Computed values

tetragonal ordered In0.2Al0.8Sb in I-4 | r2SCAN meta-GGA | frequency of the lowest Γ-point optical mode (negative values denote imaginary frequencies) 69.16 1/cm | average lattice thermal conductivity at 300 K 20.62 W m⁻¹ K⁻¹ | lattice thermal conductivity perpendicular to the c axis at 300 K 20.96 W m⁻¹ K⁻¹ | lattice thermal conductivity parallel to c (300 K) 19.95 W m⁻¹ K⁻¹ | isotopically pure lattice thermal conductivity κ_pure at 300 K, averaged over x, y and z 20.92 W m⁻¹ K⁻¹
monoclinic Cs3RbPd2Te4 in C2 | PET-OMAD-S+D3(BJ) (machine-learned potential) | mean atomic volume 33.9 Å³ per atom
tetragonal AgZn2AlTe4 in I-42m | HSE06 hybrid DFT | bulk modulus 47 GPa
Ta2P in P-62m | PET-OMat-S (machine-learned potential) | frequency of the lowest Γ-point optical mode (negative values denote imaginary frequencies) -65.40 1/cm
cubic RhPTe in P213 | GGA-PBEsol (remark: without LO-TO splitting) | highest optical phonon frequency at Γ 359 1/cm
tetragonal Ba3SiS5 in I4/mcm | r2SCAN meta-GGA | frequency of the lowest Γ-point optical mode (negative values denote imaginary frequencies) 43.75 1/cm | average ε∞ 4.784 | zero-frequency electronic refractive index (directional average) 2.187 | Δn (ne − no) 0.016
orthorhombic ordered Sn0.5Si0.5O2 in C2221 | GGA-PBEsol | mean atomic volume 16.3 Å³ per atom
orthorhombic Lu2Pd2Si in Immm | r²SCAN+SOC (remark: doubtful) | density of states within about 0.2 eV of the Fermi energy 0.576 states/eV per atom
trigonal BaSi2 in P-3m1 | MS0 | density of states within about 0.2 eV of the Fermi energy 0.199 states/eV per atom | average band velocity magnitude at EF 5.547 10⁵ m/s
Y5Ge in C2/m | PET-OMat-S (machine-learned potential) (remark: doubtful) | bulk modulus 39 GPa
tetragonal Ag2GaBO4 in I-4, ε_biax = +1.5% in the (001) plane | GGA-PBEsol | frequency of the lowest Γ-point optical mode (negative values denote imaginary frequencies) 54.90 1/cm
orthorhombic CdPb4S5 in Immm | GGA-PBEsol | bulk modulus 62 GPa
monoclinic ScYO4 in Cm | r2SCAN meta-GGA (remark: doubtful) | harmonic mean of the directional hole effective masses 1.942 m_0
tetragonal ordered Mg0.5Cd0.5Se in P4/mmm | WC | E_form -0.93 eV atom⁻¹
H3F2 in P1, at 4.5 GPa | HSE06+D3(BJ) (remark: without LO-TO splitting) | highest optical phonon frequency at Γ 4445 1/cm
L12 Pt3In in Pm-3m | LDA (VWN)+SOC | calculated electronic band gap 0.00 eV [observed: band gap 0 eV (Cu3Au type, a metal, no gap)]
paramontroseite VO2 in Pnma, -1% biaxial strain in the (001) plane | GGA-PBEsol | frequency of the lowest Γ-point optical mode (negative values denote imaginary frequencies) 69.18 1/cm
rhombohedral SrCaBiI in R3m | LAK | mean atomic volume 40.1 Å³ per atom
Sn7C in Amm2 | HSE06 hybrid DFT (remark: without LO-TO splitting) | highest optical phonon frequency at Γ 474 1/cm
rhombohedral SrThCl6 in R-3 | SevenNet-0 (machine-learned potential) (remark: doubtful: it relaxed to a cell whose proportions differ from the given one's by over 8%) | E_form -2.37 eV atom⁻¹
cubic CaCdCu4 in F-43m | HSE06 hybrid DFT | density of states within about 0.2 eV of the Fermi energy 0.435 states/eV per atom
Mn3ZnC in Pm-3m, +2.4% biaxial strain in the (110) plane, other dimensions held | BLYP | density of states within about 0.2 eV of the Fermi energy 0.784 states/eV per atom | spin polarization near the Fermi level -36.93 % | highest spin moment of any atom 2.599 μB [observed: unstrained Mn3ZnC (cubic, Pm-3m): ordered moment 1.6 μB (for Mn, ferromagnetic cubic phase, between 233 K and 380 K)]
cubic Mg3InN in Pm-3m | DFT-LDA | density of states within about 0.2 eV of the Fermi energy 0.292 states/eV per atom | shear modulus (VRH average) 52.08 GPa | VRH Young's modulus 128.1 GPa | elastic constant C11 129.6 GPa | elastic constant C12 53.91 GPa | elastic constant C44 64.48 GPa
monoclinic ZnInAlSe2S2 in C2 | r2SCAN meta-GGA | Γ-point frequency of the computational cell's topmost phonon branch 438.0 1/cm | alloy formation enthalpy from the I-4 parent compounds ZnInAlS4 and ZnInAlSe4 4.066 meV atom⁻¹